Simulation summary

Q: What does DFT-r2SCAN give for the neutral Nb_Ti defect (site 4 of 5) in Ti5NbC2N4 (P3m1) (48-atom simulation cell)?
A: The mean outward shift of the defect site's first shell of neighbours is 0.042 Å.